CuCo₅ (space group P3̄m1, no. 164), +0.8% (0001) biaxial strain / WC / mean density of states in a window of roughly ±0.2 eV centred on E_F 1.076 states/eV per atom / spin polarization near the Fermi level -69.29 % / largest on-site spin moment 1.706 Bohr magnetons